Computed values

Within HSE06, Co1 In1 Mg3 [P4/mmm] is found to have a volume of 22.1 Å³/atom.

Within GAM, Nb_Ag in orthorhombic AgAlO2 (site fraction 1/8) (remark: doubtful: it includes the strain energy of another functional's geometry) is found to have a substitution energy of 1.58 eV.

Within PBEsol+DMFT, the Fe1 Mn1(10-10) surface [P-3m1] (6.3 Å thick) is found to have a largest lasting moment of a d shell in the paramagnet of 1.569 μB, a largest instantaneous moment of a d shell of 2.589 μB and a mass enhancement of the quasiparticles of 2.226.

Within HSE06, H_i[0] in Mo5 Nb1 W6 [Immm] (24-atom supercell, referenced to the pure elements) (remark: doubtful: it includes the strain energy of another functional's geometry) is found to have a defect formation energy of 0.37 eV.

Within PBEsol, Fe_Co (next to 5 Co, 2 Nb and 6 Ti) in Co6 Nb1 Ti5 [C2/m] (site fraction 1/12) (remark: doubtful: it relaxed to a cell whose proportions differ from the given one's by over 8%) is found to have a substitution energy of 0.19 eV.

A slab model of the (100) surface of C1 Ga2 Ta4 (~7 Å thick, indexed on the ordered crystal's axes, outermost Ta replaced by Nb) was studied in PBEsol, where its computed band gap equals 0.00 eV.

V2Pt3Pd [Cmmm] was studied in PBEsol, where its density of states within about 0.2 eV of the Fermi level equals 1.168 states/eV per atom, its shear modulus (Hill average) equals 128.0 GPa, its Young's modulus (Hill average) equals 330.0 GPa, its Poisson's ratio (Hill average) equals 0.289, its longitudinal speed of sound in a polycrystal equals 5.265 km/s and its transverse speed of sound in a polycrystal equals 2.868 km/s.

Within OFR2, L12 TiPt3 [Pm-3m] (remark: doubtful: the average over energy may be far from the value at the Fermi level itself, and can even change the other way) is found to have a density of states within about 0.4 eV of the Fermi level of 0.689 states/eV per atom.

The (110) surface of TaV2Ru [F-43m] (4.3 Å film) was studied in HSE06 (remark: doubtful), where its density of states within about 0.2 eV of the Fermi level equals 0.677 states/eV per atom.

Sc substituting for Ca in CaIrFeGe2 [I-4m2] (1 in 5) was studied in PET-OMat-S (machine-learned potential), where its substitution energy equals 0.17 eV.

the Br6 Li1 Rb2 Rh1(10-10) surface [P-3m1] (12.6 Å thick) was studied in TM (remark: doubtful: it includes the strain energy of another functional's geometry), where its surface energy equals 0.14 J/m2.

the Co1 Ni2 Ru3(010) surface [Cm] (3.9 Å thick) was studied in PBEsol, where its work function equals 4.55 eV.

Ni_Pd (site 3 of 3) in Au2 Cu1 Pd5 [Pbam] (site fraction 1/20) was studied in PBEsol, where its substitution energy equals 0.35 eV.

C_i[0] in B2 Cr5 Ge1 [I4/mcm] (32-atom supercell, referenced to the pure elements) was studied in SCAN (remark: doubtful: it includes the strain energy of another functional's geometry), where its defect formation energy equals 1.82 eV.

Within PET-MAD-S 1.6 (machine-learned potential), As_S (site 1 of 4) in ordered In0.75Ga0.25S [P2/m] (site fraction 1/16) is found to have a substitution energy of 1.71 eV.

open-framework Si (Si24) [Cmcm] was studied in TM, where its computed widest gap near the Fermi level equals 0.501 eV and its computed gap between filled and empty levels equals 0.501 eV. In the lab, Si (Cmcm) shows a band gap of 1.3 eV (open-framework Si24, quasidirect).

the Mo2 Pd3(101) surface [I4/mmm] (8.1 Å thick) was studied in r2SCAN, where its surface energy equals 2.44 J/m2.

Within LDA, Va_Sn[0] in La5 O12 Sn2 [C2/m] (38-atom supercell, referenced to the pure elements) (remark: doubtful: it includes the strain energy of another functional's geometry) is found to have a defect formation energy of 9.80 eV.

Within PBEsol+D3(BJ), Al1 Ga1 Mg1 Se3 Te1 [P1] (remark: doubtful) is found to have a hole mass (harmonic mean over directions) of 0.377 m_e.

Within HSE06, the In2 Ni4 Sr1(101) surface [I4/mcm] (8.3 Å thick) (remark: doubtful: it includes the strain energy of another functional's geometry) is found to have a surface energy of 1.08 J/m2.

Within PBEsol, the (001) surface of UCrO4 [P21/c] (10.7 Å film) is found to have a largest spin moment on one atom of 2.268 μB.

Ho1 Pd2 Si2 [I4/mmm] was studied in PBEsol, where its net moment equals 0.72 μB/atom.

Within r2SCAN, Nb3Au [Pm-3n] is found to have a density of states within about 0.4 eV of the Fermi level of 1.146 states/eV per atom.

Ag4 Ga1 In3 Zn4 [P3m1] was studied in r2SCAN, where its energy of formation equals 0.07 eV/atom.